With r²SCAN, we obtain for Ta₅N₆ [No. 193] a computed E_gap of 0.00 eV.
With r²SCAN+rVV10, we obtain for a (0 0 1)-oriented Fe₂GeSi surface [No. 123] (no spin) a surface formation energy of 1.71 J m-2.
Calculations on LuTa3O9 [P21/m] with r²SCAN yield a crystallographic density D_x of 9.07 g cm⁻³, an E_compound − E_competing phases of 5 meV/atom and a cohesive energy per atom of 7.42 eV/atom.
As measured, GaN (P63mc) has a density of 6.1 g/cm³ (hexagonal, 293 K) and a cohesive energy of 204.7 kcal/mol (298 K). Calculations on wurtzite GaN [No. 186] with r²SCAN+rVV10 yield a crystallographic density D_x of 6.15 g cm⁻³, an E_compound − E_competing phases of -690 meV/atom and a cohesive energy per atom of 4.63 eV/atom.
Calculations on a (2 3 1)-oriented FeAu₄ surface [No. 87] with r²SCAN yield a work function φ of 4.95 eV.
Calculations on MgZn₄Te₅ [No. 119] with r²SCAN+rVV10 yield a modulus of elasticity in shear of 22 GPa and an E of 56 GPa.
Calculations on CaIn₂P₂ [No. 194] with HSE06 yield an E_form of -0.71 eV/atom.
With Boltzmann equation in the hybrid HSE06+D3, we obtain for Sn5Te6 [R-3m] (remark: without scattering by electrons; metallic, and in good metals electrons carry most of the heat; the lattice part leaves out scattering by electrons, so may be too high) a r²SCAN Wiedemann-Franz electronic thermal conductivity κ_el at room temperature of 6.70 W m⁻¹ K⁻¹ and a κ_l,avg (HSE06, T = 300 K) of 2.6 W m⁻¹ K⁻¹.
Calculations on CaPt5Si2 [I4/mmm] with r²SCAN, intrinsic part, bands filled at 300 K yield a r2SCAN SHC of 152 ħ/e S/cm and a r2SCAN spin Hall conductivity with spin polarization parallel to the spin current of 28 ħ/e S/cm.
Calculations on a (3 1 0)-oriented zircon-type ScPO₄ surface [No. 141] with r²SCAN yield a surface formation energy of 0.92 J m-2.
In experiments on Ca3GeO5 (triclinic, P-1), the density is 3.55 g/cm³. Calculations on Ca3GeO5 [P63mc] with r²SCAN yield a crystallographic density D_x of 3.52 g cm⁻³, an E_compound − E_competing phases of 30 meV/atom and a cohesive energy per atom of 5.57 eV/atom.
Calculations on Ga₂Se₅ [No. 12] with r²SCAN+D4 yield a net spin moment of 0.00 μB/atom.